Simulation summary

Ga on Hf's site next to a vacancy of O in HfZrO4 (Pc) (on the O site with 2 Hf + 1 Zr neighbours at a mean 2.11 Å, net spin 0 μB at charge +1 and 1 μB at charge 0, in a metastable form at charge +1) was studied in hybrid DFT (HSE06) (remark: one charge is never the lowest (negative U); the host also self-traps holes; such values missed their lab check), where its luminescence band width at 0 K for capture of a hole by the defect with charge 0 equals 0.55 eV.
A Rh substitutional on Si in 3C-silicon carbide (F-43m) (net spin 1 μB at charge 0 and 2 μB at charge -1) was studied in HISS (remark: such values missed their lab check), where its luminescence band width at 0 K for capture of a hole by the defect with charge -1 equals 0.35 eV.